We ran r2SCAN meta-GGA on FeSbO4 (I41md) (on the lattice of FeBiO4) (remark: doubtful: two programs disagree under PBEsol) and found that its mean distance from the Sb site to its 6 nearest neighbours is 2.071 Å.

We ran r2SCAN meta-GGA on Sr2AuSbO6 (C2/m) and found that its mean distance from the Sb site to its 6 nearest neighbours is 2.000 Å.

We ran r2SCAN meta-GGA on Sc4SnSbTe2 (P2/m) and found that its mean distance from the Sb site to its 6 nearest neighbours is 2.907 Å.

When Sb2Ga2Se3Te3 (P2/m) is calculated with r2SCAN+D3(BJ), the mean distance from the Sb site to its 6 nearest neighbours is 2.903 Å.

We ran DFT (PBEsol) on Li₃SbO₄ (C2/m, #12) and found that its mean distance from the Sb site to its 6 nearest neighbours is 2.016 Å.

When LuSbO₄ (P2₁/c, #14) is calculated with HSE06 hybrid DFT, the mean distance from the Sb site to its 6 nearest neighbours is 1.980 Å.

We ran r2SCAN meta-GGA on Sb₃Se₂S₂ (C2/m, #12) and found that its mean distance from the Sb site to its 6 nearest neighbours is 2.901 Å.

When La₄SnSbTe₂ (P2/m, #10) is calculated with r2SCAN meta-GGA, the mean distance from the Sb site to its 6 nearest neighbours is 3.241 Å.